Simulation summary

| formula | system | functional | remark | result |
|---|---|---|---|---|
| hydroxylated α-Al$_2$O$_3$ (0001) facet with bridge-bonded OH at a surface concentration of 15.3/nm² | surface O atom (bonded to H and 2 Al, and to Sn of the adsorbate; donating 2 H bonds to O; level with the adsorbate-free surface's top heavy atom) beside intact adsorbed SnF4, coverage 0.73 × 10¹⁴ cm⁻² | r2SCAN ΔSCF on r2SCAN+rVV10 geometries | its lab check passed, but had no case like this; at best metastable, as a reacted form is lower; a bond of the surface opens | O 1s core ionization energy (relative to the vacuum level of the surface with no adsorbate, calibrated using one experimental peak) 536.17 eV; ΔE$_B$(O 1s) relative to the substrate line 1.93 eV; O 1s BE shift from the substrate line (initial-state part only) 1.51 eV; final-state component of the O 1s CLS (referenced to the substrate line) 0.42 eV |
| α-cristobalite SiO$_2$(101) with 4.9 Q³ silanols/nm² | O atom (in C4H11HfO3; bonded to C and Hf; one of 2 alike) of the adsorbed product of the step O-Hf(OEt)3* + H2O → O-Hf(OH)(OEt)2* + EtOH (earlier: Hf(OEt)4 monomer binds at O-H and loses OEt as EtOH), coverage 0.61 × 10¹⁴ cm⁻² | HSE06 ΔSCF on r2SCAN+rVV10 geometries | its lab check passed, but had no case like this; the product may have lower forms | O 1s core ionization energy (relative to the vacuum level of the surface with no adsorbate, calibrated using one experimental peak) 536.99 eV; ΔE$_B$(O 1s) relative to the substrate line -0.96 eV |
| OH-terminated m-HfO$_2$($\bar{1}$11) (terminal OH: 2.3 nm⁻², bridging OH: 2.3 nm⁻²) | surface O atom (bonded to H and Hf, and to Si of the adsorbate; donating an H bond to Cl; 0.1 Å above the adsorbate-free surface's top heavy atom) beside reacted SiH3Cl (split into SiH3 (on Hf and O) and Cl (on Hf)), coverage 0.76 × 10¹⁴ cm⁻² | HSE06 ΔSCF on r2SCAN+rVV10 geometries | its lab check passed, but had no case like this; other products may be lower | O 1s core ionization energy (relative to the vacuum level of the surface with no adsorbate, calibrated using one experimental peak) 537.72 eV; ΔE$_B$(O 1s) relative to the substrate line 2.52 eV |
| Si(100)-(2×1) with every dimer capped by one OH and one H, the OH groups aligned on one side of the row | O atom (in CO2; bonded to C, and to Si of the surface) of reacted CO2 (inserted into a surface Si-Si bond), coverage 0.85 × 10¹⁴ cm⁻² | PBEsol ΔSCF on r2SCAN+rVV10 geometries | other products may be lower | O 1s core ionization energy (relative to the vacuum level of the surface with no adsorbate, calibrated using one experimental peak) 536.63 eV |